Calculated properties

According to HSE06+D3, the neutral Vac(Te) defect in Ba2SiTe4 [P2_1/m, no. 11] has a vacancy formation energy of the most electronegative element of 1.83 eV and a net moment change per monovacancy (ΔM_vac) of 0.00 Bohr magnetons.
At the r2SCAN+rVV10 level, α-aluminum oxyhydroxide shows a net spin moment of 0.00 Bohr magnetons per atom.
At the r2SCAN meta-GGA level, sigma-phase OsNb2 shows an elastic shear modulus of 94 GPa and an elastic modulus of 251 GPa.
At the r2SCAN meta-GGA level, GaTi6C4 [Cmcm, no. 63] shows a density of 5.11 g/cm³, an energy relative to competing phases of 16 meV/atom, an E_coh of 6.48 eV per atom and a DOS(EF) of 0.41 per eV per atom.
At the HSE06 hybrid DFT level, PdAg2F4 [I4/mmm, no. 139] shows a calculated Eg of 3.30 eV.
According to r2SCAN meta-GGA, GaScO3 [C2/m, no. 12] has a largest principal effective mass of holes of 10.04 m_0, a VB1–VB2 splitting at the VBM of 0.28 eV, a smallest separation ΔE_min to the next band for near-edge hole states of 0.22 eV and a splitting between the spin-up and spin-down valence band maxima of 0.00 eV.
At the r2SCAN meta-GGA level, OsW2Ti8 [C2/m, no. 12] shows a B0 of 158 GPa.
At the HSE06 hybrid DFT level, Sn3Ti2O10 [P4_2/mnm, no. 136] shows a calculated Eg of 3.77 eV.
At the HSE06 hybrid DFT level, dysprosium chromate zircon (remark: 4f moments left out) shows a highest magnetic moment on any atom of 0.77 Bohr magnetons, a magnetic polarization J of 0.15 T and an energy gain of the FM state over the most stable alternative spin configuration of 1 meV per magnetic atom. When DyCrO4 (scheelite, I41/a) is measured, the ordered moment is 9.67 μB (for Dy, 1.2 K, neutron powder diffraction).
According to r2SCAN meta-GGA, the (11-22) surface of MgZnSn [P63mc] has a surface formation energy of 0.74 J/m2.
At the r2SCAN meta-GGA level, Rh3Ni2La [P6/mmm, no. 191] shows a heat of formation of -0.36 eV per atom.
At the r2SCAN meta-GGA level, CeNi4Al [Cmmm] (remark: the magnetic order is undecided) shows a highest magnetic moment on any atom of 0.34 Bohr magnetons, a magnetic polarization J of 0.05 T, an absolute value of the spin polarization at EF of 39 % and an energy gain of the FM state over the most stable alternative spin configuration of 1 meV per magnetic atom.
At the r2SCAN meta-GGA level, the (101) surface plane of L10 ZnPd [P4/mmm, no. 123] (remark: on (101), S next to Zn, H to Pd) shows a dissociative chemisorption energy of H2S with fragments on neighbouring sites at the r²SCAN level of -0.65 eV.
According to revTPSS, ScNbSi [P4/nmm] (remark: the magnetic order is undecided) has a highest magnetic moment on any atom of 0.04 Bohr magnetons, a magnetic polarization J of 0.02 T, an absolute value of the spin polarization at EF of 1 % and an energy gain of the FM state over the most stable alternative spin configuration of 0.0 meV per magnetic atom.
At the r2SCAN meta-GGA level, cation-ordered rock-salt lithium orthoniobate shows a heat of formation of -2.63 eV per atom.
At the r2SCAN meta-GGA level, Zn4KSbO7 [P6_3mc, no. 186] shows a density of 5.47 g/cm³, an energy relative to competing phases of -7 meV/atom and an E_coh of 3.94 eV per atom.